DFT results

At the PBE level, the Ni_Cu defect in AgAl6Cu (No. 47) (1/4 substitution) shows a unit cell dimension a of 2.826 Å, a lattice parameter b of 5.744 Å, a unit cell dimension c of 7.816 Å, a mean distance between the dopant and its 12 nearest neighbours of 2.719 Å and an atomic volume change ΔΩ/Ω0 of -0.485 %.

At the r2SCAN+D3(BJ) level, ordered PtS0.25Se1.75 (No. 6) shows a unit cell dimension a of 5.221 Å, a lattice parameter b of 7.413 Å, a unit cell dimension c of 6.421 Å, a crystallographic density Dx of 9.123 g/cm^3, an average nearest-neighbor distance of 2.475 Å and a β angle of the conventional unit cell of 90.04 °.

At the PBEsol level, C3GeSi8 (No. 156) shows a unit cell dimension a of 3.383 Å and a unit cell dimension c of 17.82 Å.

At the r2SCAN level, PtPd5Si3 (Amm2) shows a unit cell dimension a of 3.559 Å, a lattice parameter b of 11.09 Å and a unit cell dimension c of 6.486 Å.

According to PBE, the Al_Cd defect in CdGeN2 (No. 160) (1/7 substitution) has a unit cell dimension a of 3.354 Å, a unit cell dimension c of 16.94 Å, a mean distance between the dopant and its 4 nearest neighbours of 1.916 Å and an atomic volume change ΔΩ/Ω0 of -2.386 %.

At the r2SCAN level, the Si_Ga defect (next to 3 As and 1 P) in ordered In0.75Ga0.25P0.125As0.875 (No. 6) (1/4 substitution) shows a unit cell dimension a of 5.903 Å, a lattice parameter b of 4.279 Å, a unit cell dimension c of 16.89 Å, a mean distance between the dopant and its 4 nearest neighbours of 2.411 Å and an atomic volume change ΔΩ/Ω0 of 0.120 %.

According to PBE+D3(BJ), In substituting for Sb (site 3 of 3) in BiSbTe2 (P3m1) (1 in 9) has a unit cell dimension a of 4.350 Å, a unit cell dimension c of 23.65 Å, a mean distance between the dopant and its 3 nearest neighbours of 2.901 Å and an atomic volume change ΔΩ/Ω0 of 0.007 %.

According to LDA, ordered ZrGe0.5Si0.5O4 (No. 82) has a unit cell dimension a of 4.771 Å and a unit cell dimension c of 10.40 Å.

According to r2SCAN, the N_O defect in rutile O2W (with 25% nitrogen) has a unit cell dimension a of 4.913 Å, a unit cell dimension c of 2.785 Å, a mean distance between the dopant and its 3 nearest neighbours of 1.977 Å and an atomic volume change ΔΩ/Ω0 of 0.970 %.

At the PBEsol level, rutile O2V (No. 136) shows a unit cell dimension a of 4.535 Å and a unit cell dimension c of 2.804 Å. Measurements on it find a = 4.55 Å (C4 (rutile) type).

At the PBE level, the In_Ca defect (10-fold site) in Ca3OSi (No. 74) (with 16.7% indium) shows a unit cell dimension a of 6.774 Å, a lattice parameter b of 9.282 Å, a unit cell dimension c of 6.774 Å, a mean distance between the dopant and its 2 nearest neighbours of 2.686 Å and an atomic volume change ΔΩ/Ω0 of 0.753 %.

According to PBEsol, Pb2ZrTiO6 (R3m) has a unit cell dimension a of 5.707 Å, a unit cell dimension c of 14.17 Å, a crystallographic density Dx of 8.097 g/cm^3, an average nearest-neighbor distance of 2.057 Å and an average distance from Pb to its 3 nearest neighbors of 2.474 Å.

At the PBE level, Co2NiSi6 (No. 164) shows a unit cell dimension a of 3.806 Å and a unit cell dimension c of 9.282 Å.

According to PBE, Mg substituting for Ga (site 3 of 4) in Ag4Ga4S6TeSe (P1) (12.5% Mg) has a unit cell dimension a of 6.844 Å, a lattice parameter b of 6.951 Å, a unit cell dimension c of 8.302 Å, a mean distance between the dopant and its 4 nearest neighbours of 2.479 Å and an atomic volume change ΔΩ/Ω0 of 0.587 %.

At the PBEsol level, schafarzikite-type NiO4Sb2 (remark: not the ground state) shows a unit cell dimension a of 8.258 Å and a unit cell dimension c of 5.987 Å. When it is measured, a = 8.367, c = 5.922 Å (tetragonal).

According to r2SCAN, the N_O defect (4-fold site) in M'-type O4TaY (with 6.25% nitrogen) has a unit cell dimension a of 5.088 Å, a lattice parameter b of 5.478 Å, a unit cell dimension c of 5.371 Å, an avg. dopant–NN distance of 1.997 Å and an atomic volume change ΔΩ/Ω0 of 0.678 %.

At the PBE level, PZnZr (No. 157) shows a unit cell dimension a of 6.726 Å and a unit cell dimension c of 3.715 Å.

According to PBEsol, a slab model of the (110) surface of CdO (film thickness ~9 Å) has a unit cell dimension a of 3.587 Å, a lattice parameter b of 5.073 Å, an average nearest-neighbor distance of 2.145 Å and a thickness t measured between outermost atomic centres of 7.230 Å.

According to PBE+D3(BJ), the Pb_Bi defect in Al2Bi2Cl8Cu2S3 (No. 176) (1/4 substitution) has a unit cell dimension a of 6.526 Å, a unit cell dimension c of 23.18 Å, a mean distance between the dopant and its 3 nearest neighbours of 2.908 Å and an atomic volume change ΔΩ/Ω0 of 0.425 %.

According to PBE+D3(BJ), BiSb3Se3Te3 (No. 6) has a unit cell dimension a of 7.224 Å, a lattice parameter b of 4.177 Å and a unit cell dimension c of 9.997 Å.

According to PBE, GaAlNAs (P3m1) has a unit cell dimension a of 3.605 Å and a unit cell dimension c of 12.02 Å.

According to PBEsol, Al4Sr (No. 139) has a unit cell dimension a of 4.417 Å, a unit cell dimension c of 11.20 Å, a crystallographic density Dx of 2.971 g/cm^3, an average nearest-neighbor distance of 2.783 Å and a separation of the closest pair of atoms of 2.594 Å. In the lab, it shows a = 4.46 Å (BaAl4 type (D1_3), X-ray diffraction) and a density of 2.948 g/cm³ (X-ray density).

According to r2SCAN+rVV10, ordered MoS0.75Te1.25 (No. 8) has a unit cell dimension a of 28.25 Å, a lattice parameter b of 3.397 Å and a unit cell dimension c of 5.870 Å.

At the r2SCAN level, the As_Te defect in ordered MgSe0.5Te0.5 (No. 31) (1/8 substitution) shows a unit cell dimension a of 4.285 Å, a lattice parameter b of 7.694 Å, a unit cell dimension c of 7.112 Å, a mean distance between the dopant and its 4 nearest neighbours of 2.627 Å and an atomic volume change ΔΩ/Ω0 of -1.352 %.

At the PBEsol level, the Hf_Ti defect in L12 Pd3Ti (1/8 substitution) shows a unit cell dimension a of 3.880 Å, a mean distance between the dopant and its 12 nearest neighbours of 2.771 Å and an atomic volume change ΔΩ/Ω0 of 0.870 %.

According to r2SCAN+D3(BJ), GeSSe (No. 156) has a unit cell dimension a of 3.501 Å and a unit cell dimension c of 5.985 Å.

At the PBE level, a two-dimensional structure of AsN shows a unit cell dimension a of 2.961 Å, a lattice parameter b of 4.190 Å, an average nearest-neighbor distance of 1.901 Å, a thickness t measured between outermost atomic centres of 2.126 Å and an average distance from As to its 3 nearest neighbors of 1.919 Å.

At the PBE+D3(BJ) level, the Cl_S defect (next to 3 W) in ordered W0.5Mo0.5SSe (No. 156) ((0001)-oriented, in-plane biaxial strain of +1.5%, 1 of 8 sites doped) shows a unit cell dimension a of 3.261 Å, a unit cell dimension c of 12.34 Å, a mean distance between the dopant and its 3 nearest neighbours of 2.510 Å and an atomic volume change ΔΩ/Ω0 of -0.177 %.

According to PBEsol, the O_N defect (next to 3 Ge and 1 Mg) in GeMgN2 (No. 160) (1/14 substitution) has a unit cell dimension a of 3.240 Å, a unit cell dimension c of 16.11 Å, a mean distance between the dopant and its 4 nearest neighbours of 2.108 Å and an atomic volume change ΔΩ/Ω0 of 1.986 %.

At the PBE level, Al4CuRu (No. 123) shows a unit cell dimension a of 4.313 Å and a unit cell dimension c of 5.432 Å.

At the PBEsol level, B2 AlFe shows a unit cell dimension a of 2.845 Å, a crystallographic density Dx of 5.972 g/cm^3, an average nearest-neighbor distance of 2.464 Å and a separation of the closest pair of atoms of 2.464 Å. In experiments on it, a = 2.89 Å (simple cubic) and the density is 5.37 g/cm³ (ordered bcc).

According to PBE, the Cd_Al defect in AlIn2O6Sc (No. 146) (1/4 substitution) has a unit cell dimension a of 5.386 Å, a unit cell dimension c of 14.38 Å, a mean distance between the dopant and its 6 nearest neighbours of 2.243 Å and an atomic volume change ΔΩ/Ω0 of 3.734 %.